Calculated properties

amorphous InGaZnO4 with a low mass density of 5.24 g cm⁻³, O atom (bonded to 1 In, 1 Ga and 2 Zn; 3.01 Å from the defect) at an O vacancy holding one H (charge +1; as H on metal; the missing O was bonded to 1 Ga and 2 Zn; nearest metals Ga at 1.9 Å, Zn at 2.1 Å, Zn at 2.2 Å, Zn at 3.0 Å and Ga at 3.0 Å) by r²SCAN (remark: such values missed their lab check; a learned potential made the glass; includes a lasting rearrangement of the glass) -> ¹⁷O C_Q -1.84 MHz, ηQ 0.67